Computed values

When RbLiTiO3 (Cmcm) is calculated with r²SCAN, the ΔE(VB1–VB2) is 0.00 eV.
When Bi12RuO20 (I23) is calculated with r²SCAN, the ΔE(VB1–VB2) is 0.00 eV.
We ran r²SCAN on zirconium nitride fluoride (R-3m) and found that its ΔE(VB1–VB2) is 1.13 eV.
We ran r²SCAN on BaIn2O4 (P21/m) and found that its ΔE(VB1–VB2) is 0.00 eV.